Simulation summary

N on O's site near the interface of monoclinic HfO2(001) on amorphous SiO2, monoclinic HfO2, 0.5 Å from interface 2, Hf CN = 2, Si CN = 1 / DFT (r2SCAN) (remark: one site in one model; shallow levels aren't counted) / favored charge state at E_F = E_V of monoclinic HfO2 2 e / stable charge with the Fermi level at the CBM of monoclinic HfO2 -1 e